Simulation summary

Formula	Symmetry	Case	Theory	Result
CoGa5	I4/mcm, #140	-	r2SCAN	lattice constant a 6.360 Å; lattice constant c 9.234 Å
Hf3SSe3Te2	P3m1	Cl substituting for S, 1 in 4	r2SCAN+D3(BJ)	lattice constant a 3.793 Å; lattice constant c 19.18 Å; mean distance from the doped site to its 3 nearest neighbours 2.715 Å; change in volume per atom 0.143 %
InBi	P4/nmm	Li substituting for In, 1 in 16	PBEsol	lattice constant a 4.863 Å; lattice constant c 4.892 Å; mean distance from the doped site to its 12 nearest neighbours 3.412 Å; change in volume per atom -1.190 %
VRh2	-	(100) film, about 10 Å thick	PBEsol	lattice constant a 4.072 Å; lattice constant b 7.655 Å; mean distance to the nearest neighbour 2.473 Å; height between the outermost atoms 9.541 Å